First-principles data

DFT (r2SCAN) run on (201) NP-LaPdSn surface (remark: perhaps lowered by a distortion) finished: surface energy = 1.0 J/m^2
r2SCAN+rVV10 run on MgGa2SiN4 (space group Pmn21), (110) surface finished: surface energy = 2.0 J/m^2
DFT (r2SCAN) run on (001) tetragonal Ag2GeMgTe4 surface (space group I-42m) finished: surface energy = 0.2 J/m^2
DFT (r2SCAN) run on (111) cubic AlPt3 surface (space group Pm-3m) finished: surface energy = 1.8 J/m^2
DFT (r2SCAN) run on (310) cubic Mn3Si surface (space group Pm-3n) finished: surface energy = 1.6 J/m^2
DFT (r2SCAN) run on (101) orthorhombic InO3Y surface (space group I212121) finished: surface energy = 1.3 J/m^2
DFT (r2SCAN) run on (411) tetragonal Ag4Pd5 surface (space group I4/mmm) finished: surface energy = 1.4 J/m^2
DFT (r2SCAN) run on (100) A15 GaMo3 surface finished: surface energy = 2.8 J/m^2
r2SCAN+rVV10 run on (111) monoclinic In2Li2S6Si surface (space group Cc) finished: surface energy = 0.5 J/m^2
r2SCAN+rVV10 run on (221) cubic Cs3S3Sb surface (space group P213) finished: surface energy = 0.3 J/m^2
DFT (r2SCAN) run on (31-2) monoclinic N5Sc4Ti surface (space group C2/m) finished: surface energy = 1.4 J/m^2
DFT (r2SCAN) run on (11-20) hexagonal B2Co13Pr3 surface (space group P6/mmm) finished: surface energy = 1.8 J/m^2